Computed values

With r2SCAN+rVV10, we obtain for InAlN₂ [Pmc2₁] a calculated Kane energy at the minimum direct band gap of 2.62 eV.
Calculations on Li₂BeSiS₄ [Pc] with r2SCAN+rVV10 yield a calculated Kane energy at the minimum direct band gap of 0.00 eV.
With r2SCAN+U, we obtain for Gd₂W₂O₉ [P2₁/c] a calculated Kane energy at the minimum direct band gap of 0.47 eV, a calculated optical absorption edge minus bandgap of 0.00 eV, a birefringence at a wavelength of 589 nm of 0.145 and a n at 589 nm of 2.37.
Calculations on CuCdAlTe₃ [Cc] with r2SCAN yield a calculated Kane energy at the minimum direct band gap of 2.05 eV.
Calculations on CaZrGeO₅ [P1̄] with r2SCAN yield a calculated Kane energy at the minimum direct band gap of 0.27 eV.
With r2SCAN+rVV10, we obtain for ZnBe₃Se₄ [P4̄3m] a calculated Kane energy at the minimum direct band gap of 0.00 eV.
With r2SCAN, we obtain for Ba₃In₂O₆ [I4/mmm] (gap: HSE06, wavelength: 532, thickness: 500) a calculated Kane energy at the minimum direct band gap of 3.42 eV.
With r2SCAN, we obtain for ScSb3Te6 [R-3m] a calculated Kane energy at the minimum direct band gap of 0.24 eV.
With r2SCAN+rVV10, we obtain for Cu₂ZnSiTeSe₃ [Cm] a calculated Kane energy at the minimum direct band gap of 1.28 eV.
With r2SCAN, we obtain for Ti(SeO₃)₂ [P2₁/c] (gap: HSE06, wavelength: 589, thickness: 500) a calculated Kane energy at the minimum direct band gap of 0.23 eV.
Calculations on Mg₈V₅O₁₆ [Cm] with r2SCAN+U yield a calculated Kane energy at the minimum direct band gap of 0.00 eV, a calculated optical absorption edge minus bandgap of 0.07 eV, a birefringence at a wavelength of 589 nm of 0.291 and a n at 589 nm of 2.01.
Calculations on Mg3NiO4 [Pm-3m] (gap: G0W0, wavelength: 248, thickness: 500) with r2SCAN yield a calculated Kane energy at the minimum direct band gap of 0.00 eV.
Calculations on tetragonal Sr₂MgWO₆ (gap: HSE06, wavelength: 589, thickness: 500) with r2SCAN yield a calculated Kane energy at the minimum direct band gap of 0.00 eV.
Calculations on Ga2SiTe [I-42d] (gap: HSE06, wavelength: 2000, thickness: 500) with r2SCAN yield a calculated Kane energy at the minimum direct band gap of 0.00 eV.
Calculations on AlSiTe₃ [P3̄1m] with r2SCAN yield a calculated Kane energy at the minimum direct band gap of 0.01 eV.
Calculations on BaSb₂O₆ [P3̄1m] (gap: HSE06, wavelength: 589, thickness: 500) with r2SCAN yield a calculated Kane energy at the minimum direct band gap of 0.01 eV.
Calculations on LuAG (Lu₃Al₅O₁₂) (gap: G0W0, wavelength: 193, thickness: 500) with r2SCAN yield a calculated Kane energy at the minimum direct band gap of 0.00 eV.
Calculations on Ca3Ga2Ge3O12 [Ia-3d] with r2SCAN yield a calculated Kane energy at the minimum direct band gap of 0.00 eV.
With r2SCAN, we obtain for Mg(N3)2 [Fddd] a calculated Kane energy at the minimum direct band gap of 0.01 eV.
Calculations on Sr(N₃)₂ [Fddd] with r2SCAN yield a calculated Kane energy at the minimum direct band gap of 0.00 eV.
With r2SCAN, we obtain for Sb₁₆Se₂₁S₃ [P1̄] a calculated Kane energy at the minimum direct band gap of 0.34 eV.
Calculations on ZnInAsSe [R3m] with r2SCAN+rVV10 yield a calculated Kane energy at the minimum direct band gap of 6.04 eV.
With r2SCAN, we obtain for chalcopyrite ZnSiAs₂ [I4̄2d] a calculated Kane energy at the minimum direct band gap of 0.00 eV.
With r2SCAN, we obtain for Rb₃Nb(O₂)₄ [I4̄2m] (gap: HSE06, wavelength: 589, thickness: 500) a calculated Kane energy at the minimum direct band gap of 0.07 eV.